Formula, System, Theory, Remark, Result
bare amorphous InGaZnO4, "C atom (bonded to 3 H and Si; one of 3 alike) of intact adsorbed SiMe3Cl, coverage 0.86 per nm²", HSE06 ΔSCF on r²SCAN+rVV10 geometries, "not checked against measurements; one small patch, and a learned potential made the glass; at best metastable, as a reacted form is lower", shift of the carbon 1s binding energy from that of carbon bonded to 3 H and one Si in trimethylsilyl chloride vapour 0.12 eV
AlN(10-10) slab with each top Al terminated by a single NH2 and each top N by a single H, "C atom (in C9H24HfN3; bonded to 3 H and N; one of 3 alike) of the adsorbed product of the step N-H* + Hf(NEtMe)4 → N-Hf(NEtMe)3* + HNEtMe, coverage 1.08 per nm²", PBEsol ΔSCF on r²SCAN+rVV10 geometries, not checked against measurements; the product may have lower forms, E_B(C 1s) − E_B(C 1s of C bonded to 3 H and one N in gaseous TEMAH) -1.52 eV
β-Si3N4(0001) surface with 6.0 NH2 and 6.0 NH groups per nm², "C atom (bonded to 2 H, and to N of the surface) of intact adsorbed CH2, coverage 0.67 per nm²", PBEsol ΔSCF on r²SCAN+rVV10 geometries, "not checked against measurements; at best metastable, as a reacted form is lower", C 1s binding energy shift relative to C bonded to 4 H in gas-phase CH4 -3.63 eV
bare Ru(0001) surface, "C atom (bonded to 2 H and 2 C; one of 2 alike) of intact adsorbed Ru(EtCp)2, coverage 0.99 per nm²", r²SCAN ΔSCF on r²SCAN+rVV10 geometries, "not checked against measurements; at best metastable, as a reacted form is lower", "core-level C 1s binding-energy shift (relative to C bonded to 2 H and 2 C in gaseous Ru(EtCp)2, after adding the adsorbate-free surface's work function) -0.28 eV; initial-state part of the C 1s shift (relative to C bonded to 2 H and 2 C in gaseous Ru(EtCp)2, after adding the adsorbate-free surface's work function) 1.66 eV; final-state (screening) part of the C 1s shift (relative to C bonded to 2 H and 2 C in gaseous Ru(EtCp)2, after adding the adsorbate-free surface's work function) -1.94 eV"
surface-hydroxylated m-HfO2(-111) (2.3 OH_t and 2.3 OH_br per nm²), "C atom (in C8H13HfO; bonded to 3 H and O) of the adsorbed product of the step O-H* + Hf(MeCp)2Me(OMe) → O-Hf(MeCp)Me(OMe)* + MeCpH, coverage 0.76 per nm²", r²SCAN ΔSCF on r²SCAN+rVV10 geometries, not checked against measurements; the product may have lower forms, core-level C 1s binding-energy shift (relative to C bonded to 3 H and O in gaseous Hf(MeCp)2Me(OMe)) -0.38 eV; initial-state part of the C 1s shift (relative to C bonded to 3 H and O in gaseous Hf(MeCp)2Me(OMe)) 0.69 eV; final-state (screening) part of the C 1s shift (relative to C bonded to 3 H and O in gaseous Hf(MeCp)2Me(OMe)) -1.07 eV
low-cristobalite SiO2 (101) facet terminated by single silanols at 4.9/nm², "C atom (in C4H12NOSi; bonded to 3 H and O) of the adsorbed product of the step O-SiMe2(NMe2)* + N2O → O-SiMe(NMe2)(OMe)* + N2 (earlier: SiMe2(NMe2)2 binds at O-H and loses NMe2 as HNMe2), coverage 0.61 per nm²", HSE06 ΔSCF on r²SCAN+rVV10 geometries, not checked against measurements; the product may have lower forms, change in C 1s binding energy from that of C bonded to one Si and 3 H in bis(dimethylamino)dimethylsilane vapour 2.80 eV
bare RuAl(110), "C atom (bonded to H and 2 C, and to Ru of the surface) of intact adsorbed hexafluoroacetylacetone (enol), coverage 1.00 per nm²", r²SCAN ΔSCF on r²SCAN+rVV10 geometries, not checked against measurements, "core-level C 1s binding-energy shift (relative to C bonded to H and 2 C in gaseous Hhfac, after adding the adsorbate-free surface's work function) -2.82 eV; initial-state part of the C 1s shift (relative to C bonded to H and 2 C in gaseous Hhfac, after adding the adsorbate-free surface's work function) 0.11 eV; final-state (screening) part of the C 1s shift (relative to C bonded to H and 2 C in gaseous Hhfac, after adding the adsorbate-free surface's work function) -2.93 eV"
bare α-Al2O3 (0001) substrate, "C atom (in C4H12NSi; bonded to 3 H and Si; one of 2 alike) of reacted SiMe2(NMe2)2 (split into C4H12NSi (on Al and O) and C2H6N (on Al)), coverage 0.73 per nm²", r²SCAN ΔSCF on r²SCAN+rVV10 geometries, not checked against measurements; other products may be lower, "change in C 1s binding energy from that of C bonded to one Si and 3 H in bis(dimethylamino)dimethylsilane vapour -0.54 eV; C 1s core-electron binding-energy shift excluding final-state effects, relative to C coordinated by 3 H and Si in gas-phase SiMe₂(NMe₂)₂ 0.33 eV; final-state term of the C 1s CLS vs C bonded to 3 H and Si in SiMe2(NMe2)2(g) -0.87 eV"
clean NiSi(010) slab (Miller indices referred to the Pnma cell with b shortest), "C atom (bonded to H and 2 C, and to Ni of the surface; one of 2 alike) of intact adsorbed CoCp(CO)2, coverage 0.89 per nm²", r²SCAN ΔSCF on r²SCAN+rVV10 geometries, "not checked against measurements; the thin slab distorts; the surface is metastable, as it has a lower form; partly dissociated, with a bond stretched by over 18%; a bond of the surface opens", "core-level C 1s binding-energy shift (relative to C bonded to H, 2 C and Co in gaseous CoCp(CO)2, after adding the adsorbate-free surface's work function) -2.33 eV; initial-state part of the C 1s shift (relative to C bonded to H, 2 C and Co in gaseous CoCp(CO)2, after adding the adsorbate-free surface's work function) 0.39 eV; final-state (screening) part of the C 1s shift (relative to C bonded to H, 2 C and Co in gaseous CoCp(CO)2, after adding the adsorbate-free surface's work function) -2.72 eV"
bare Mo(110) surface, "C atom (bonded to 3 H and Ga, and to Mo of the surface; one of 3 alike) of intact adsorbed GaMe3, coverage 0.89 per nm²", r²SCAN ΔSCF on r²SCAN+rVV10 geometries, "not checked against measurements; at best metastable, as a reacted form is lower", "ΔBE(C 1s) vs. C bonded to 3 H and Ga in GaMe3(g) (adsorbate-free surface work function added) -1.38 eV; initial-state part of the C 1s shift (relative to C bonded to 3 H and Ga in gaseous GaMe3, after adding the adsorbate-free surface's work function) 1.43 eV; final-state (screening) part of the C 1s shift (relative to C bonded to 3 H and Ga in gaseous GaMe3, after adding the adsorbate-free surface's work function) -2.81 eV"
"TiN(111) covered by 2/3 ML O + 1/3 ML OH, both on the N sites that continue the bulk lattice", "C atom (bonded to 3 H and C; one of 3 alike) of intact adsorbed AlEt3, coverage 1.08 per nm²", PBEsol ΔSCF on r²SCAN+rVV10 geometries, not checked against measurements; an idealized termination; the hole is probably overscreened in this small cell, "core-level C 1s binding-energy shift (relative to C bonded to 3 H and C in gaseous AlEt3, after adding the adsorbate-free surface's work function) -2.24 eV"
pristine GaN (10-10) facet, "C atom (in C2H6N; bonded to 3 H and N; one of 2 alike) of the adsorbed product of the step Hf(NMe2)4 → Hf(NMe2)3* + NMe2*, coverage 1.01 per nm²", HSE06 ΔSCF on r²SCAN+rVV10 geometries, not checked against measurements; the product may have lower forms, core-level shift (CLS) of C 1s referenced to the C atom with 3 H and one N as nearest neighbors in an isolated Hf(NMe2)4 molecule -0.70 eV